According to r²SCAN, W2NbCN2 (Amm2) (under uniaxial strain of -2% in the [100] direction) has a DOS near EF (about ±0.2 eV) of 0.307 states/eV per atom, a strain energy of 10.86 meV atom⁻¹ and a uniaxial tensile stress (negative in compression) of -16.31 GPa.
At the LDA level, Pb2ZnPt2 (P-3m1) shows a DOS near EF (about ±0.2 eV) of 0.422 states/eV per atom.
According to r²SCAN, In5CaO8 (F-43m) (at 5 gigapascals) has a cell length a of 9.194 Å, a ρ of 6.343 g/cm3, an average distance from each atom to its closest neighbor of 2.168 Å, a minimum first-shell coordination distance d_min of O of 2.159 Å, a first-shell O bond distance (max.) of 2.216 Å and a relative volume change of -3.275 %.
According to HSE06, WV4C4O (R-3m) has a DOS near EF (about ±0.2 eV) of 0.449 states/eV per atom.
According to r²SCAN, Be3HgS4 (P-43m) has a direction-averaged hole mass mh (harmonic mean) of 0.534 m_0, an arithmetic mean of the Voigt and Reuss shear moduli of 40.78 GPa, a VRH Young's modulus of 105.6 GPa, an elastic constant C11 of 128.1 GPa and an elastic constant C12 of 64.48 GPa.
At the TM level, TiB2 (P6/mmm) (lattice parameters set to CrB2 values) shows a DOS near EF (about ±0.2 eV) of 0.105 states/eV per atom.
According to PBEsol, Rh5Mn (Cmmm) has a ΔEf of -0.1 eV/atom.
At the LDA level, Zr3W2 (I4/mmm) (+1.6% uniaxial strain along [001]) shows a DOS near EF (about ±0.2 eV) of 1.441 states/eV per atom, a strain energy of 1.431 meV atom⁻¹ and a uniaxial tensile stress (negative in compression) of 1.662 GPa.